DFT results

a-InGaZnO4 at a low density of 5.24 g/cm³, In atom (bonded to 6 O; 3.86 Å from the defect) at an O vacancy holding one H (charge -1; as H on metal; the missing O was bonded to 2 In and 1 Ga; nearest metals Ga at 1.8 Å, In at 2.2 Å, In at 2.5 Å, Ga at 3.2 Å and In at 3.5 Å) | LAK on r2SCAN geometries (remark: such values missed their lab check, which had only other elements; a learned potential made the glass; metals trap two of the electrons, and in HSE06 such forms are almost never as stable as charge +1; includes a lasting rearrangement of the glass) | ¹¹⁵In quadrupolar coupling constant C_Q: -139 MHz